DFT results

## gamma-MoNi$_{3}$
PW91 results
density of states within about 0.2 eV of the Fermi energy: 0.830 states/eV per atom

## WC-type TaN, (11$\bar{2}$0)-oriented surface, film 5.9 angstroms in thickness
DFT-r2SCAN results
density of states within about 0.2 eV of the Fermi energy: 0.539 states/eV per atom

## SnP, thin film exposing the (100) face, thickness ≈ 12 Å
rev-vdW-DF2 results
density of states within about 0.2 eV of the Fermi energy: 0.309 states/eV per atom

## NiCu$_{5}$ (C2/m), (110)-oriented surface, film 9.8 angstroms in thickness
DFT (LDA) results
density of states within about 0.2 eV of the Fermi energy: 0.379 states/eV per atom

## ReSTe (P6$_{3}$mc), two-dimensional crystal, N = 2 layers
DFT-PBE results
density of states within about 0.2 eV of the Fermi energy: 0.823 states/eV per atom

## IrPdGe (P4/nmm), (100)-oriented surface, film 9.6 angstroms in thickness
DFT-PBEsol results
density of states within about 0.2 eV of the Fermi energy: 0.607 states/eV per atom

## HgIn (R$\bar{3}$m), (11$\bar{2}$0)-oriented surface, film 5.6 angstroms in thickness
PBE+D3 results
density of states within about 0.2 eV of the Fermi energy: 0.515 states/eV per atom

## IrCuAl$_{2}$, thin film exposing the (110) face, about 8 Å thick, with cobalt in place of the outermost aluminum
DFT-PBEsol results
density of states within about 0.2 eV of the Fermi energy: 1.020 states/eV per atom
degree of spin polarisation around E$_{F}$: -39.57 %
largest atomic spin magnetic moment: 1.729 μ_B

## VS$_{2}$ (P$\bar{3}$m1), two-dimensional crystal, 1-layer
r2SCAN+rVV10 results
density of states within about 0.2 eV of the Fermi energy: 0.762 states/eV per atom

## Fe3Sn (P63/mmc), (0001) surface, 6.4 Å film
DFT-PBEsol results
remark: doubtful
density of states within about 0.2 eV of the Fermi energy: 0.628 states/eV per atom
degree of spin polarisation around E$_{F}$: -18.32 %

## Ta$_{5}$NbC$_{3}$N$_{3}$ (Amm2), (010)-oriented surface, film 9.1 angstroms in thickness
DFT-PBEsol results
density of states within about 0.2 eV of the Fermi energy: 0.439 states/eV per atom

## TaNbN2 (Imm2), (100) surface, 7.4 Å film
DFT-PBE results
density of states within about 0.2 eV of the Fermi energy: 0.517 states/eV per atom

## RhPb2 (I4/mcm), (101) surface, 4.4 Å film
DFT-PBE results
density of states within about 0.2 eV of the Fermi energy: 0.817 states/eV per atom

## BeNi, thin film exposing the (110) face, about 11 Å thick, with titanium in place of the outermost beryllium
PBE+SOC results
density of states within about 0.2 eV of the Fermi energy: 0.716 states/eV per atom

## AuAg$_{3}$, thin film exposing the (0001) face, about 9 Å thick, with magnesium in place of the outermost silver
DFT-PBE results
remark: doubtful
density of states within about 0.2 eV of the Fermi energy: 0.281 states/eV per atom

## PdAuSn$_{8}$ (C222), (010)-oriented surface, film 17.4 angstroms in thickness
DFT-PBEsol results
remark: doubtful
density of states within about 0.2 eV of the Fermi energy: 0.451 states/eV per atom